According to DFT-r2SCAN, magnesium orthovanadate(010) surface (#64) (terminated by a half layer of MgO2, with VO2 beneath, from the bulk band edges) has an IP of 8.8 eV.
According to DFT-HSE06, Mo1 O12 Sc6(11-20) surface (#148) (Sc-terminated, with O, O, Sc and O beneath, from the bulk band edges) has an IP of 5.9 eV.
At the DFT-HSE06 level, the (001) face of walstromite (BaCa2Si3O9) (O-terminated, with 2 O beneath, from the bulk band edges) shows an IP of 6.6 eV.
According to DFT-r2SCAN, Bi1 Mn1 O6 Sn1(100) surface (#102) (O-terminated, with 2 O, BiMnSn, 2 O, O, O, 2 O, BiMnSn and 2 O beneath, from the bulk band edges) has an IP of 6.4 eV.
At the r2SCAN+rVV10 level, the (001) surface of Cu2CdSnTe4 (I-42m) (ending in half a plane of Cu over 2 Te, from the bulk band edges) shows an IP of 4.7 eV.
At the DFT-HSE06 level, the (101) surface of Sr2Cu2ZnO2S2 (I4/mmm) (ending in half a plane of ZnO over S, from the bulk band edges) shows an IP of 4.8 eV.
At the DFT-r2SCAN level, Hg1 Mg2 S4 Zn1(102) surface (#121) (Hg1 Mg2 S4 Zn1-terminated, with Hg1 Mg2 S4 Zn1 beneath, from the bulk band edges) shows an IP of 6.5 eV.
At the DFT-r2SCAN level, F5 O1 Sn2(100) surface (#12) (F-terminated, with F and F beneath, from the bulk band edges) shows an IP of 8.6 eV.